First-principles data

Formula, Space group, Case, Method, Result
Sn9PtCs4, "I4mm, #107", -, r²SCAN+rVV10, V/N 43.4 Å³/atom
Cu7K40AsO16Se8, "Fmm2, #42", -, HSEsol, calculated bandgap 1.35 eV
InPS4, "I-4, #82", -, DFT (r2SCAN), magnetic moment 0.00 μB per atom
Hg3Te2Br2, I213, -, r²SCAN+rVV10, magnetic moment 0.00 μB per atom
SnGeTeSe, "Pmc21, #26", (112) slab, r²SCAN+rVV10, specific surface energy 0.42 J/m^2
NbRbTeO6, "P-4m2, #115", -, r²SCAN+rVV10, "calculated smallest direct band-gap energy E_g,dir 2.11 eV"
V4Mg2B9, "R-3m, #166", -, DFT (r2SCAN), theoretical density 4.20 g/cm³; E_coh 5.81 eV atom⁻¹; total DOS at the Fermi energy 0.412 per eV per atom
Ru2Nb2Ti3, "R-3m, #166", (10-14) slab, DFT (r2SCAN), specific surface energy 2.55 J/m^2